Q: What does HSE06 hybrid DFT give for CdZn5SSe5 in Cm?
A: The a-axis lattice constant is 15.03 Å, the b is 4.035 Å and the cell parameter along the c axis is 9.656 Å.

Q: What does r2SCAN+D3(BJ) give for Cu substituting for Be in Be2Cl3I in Cm (1 in 12)?
A: The a-axis lattice constant is 11.90 Å, the b is 5.452 Å, the cell parameter along the c axis is 5.415 Å, the ⟨d⟩ from the doped site to its 3 NNs is 2.251 Å and the per-atom volume change ΔV/V_0 is 1.248 %.

Task: estimate the r2SCAN meta-GGA result for tetragonal BiLaBa in I4/mmm, #139.
Answer: a-axis lattice constant 5.065 Å and cell parameter along the c axis 18.83 Å

Task: estimate the r2SCAN meta-GGA result for trigonal Ti₄CSb₂P in P-3m1, #164.
Answer: a-axis lattice constant 3.409 Å and cell parameter along the c axis 13.05 Å

Q: What does DFT (PBEsol) give for monoclinic BiAuCaSe₃ in P2₁/m, #11?
A: The a-axis lattice constant is 7.703 Å, the b is 4.030 Å, the cell parameter along the c axis is 9.721 Å, the density is 7.690 g cm⁻³, the ⟨d_NN⟩ is 2.786 Å and the conventional-cell β is 102.2 degrees.

Task: estimate the r2SCAN meta-GGA result for F substituting for O (site 4 of 4) in HfSn3O8 in P2 (1 in 16).
Answer: a-axis lattice constant 4.836 Å, b 5.790 Å, cell parameter along the c axis 5.282 Å, ⟨d⟩ from the doped site to its 3 NNs 2.226 Å and per-atom volume change ΔV/V_0 2.892 %

Q: What does r2SCAN meta-GGA give for substitutional Pd on the Rh site (site 1 of 2) in monoclinic Al₆CuNi₂Rh₃ in C2/m, #12 (1 out of 9)?
A: The a-axis lattice constant is 8.351 Å, the b is 5.887 Å, the cell parameter along the c axis is 6.599 Å, the ⟨d⟩ from the doped site to its 8 NNs is 2.570 Å and the per-atom volume change ΔV/V_0 is 0.403 %.

Task: estimate the r2SCAN+D3(BJ) result for monoclinic Pt₃Ti₂S₅Se₅ in Cm, #8.
Answer: a-axis lattice constant 21.59 Å, b 3.564 Å, cell parameter along the c axis 8.370 Å, density 6.598 g cm⁻³, ⟨d_NN⟩ 2.436 Å and conventional-cell β 104.9 degrees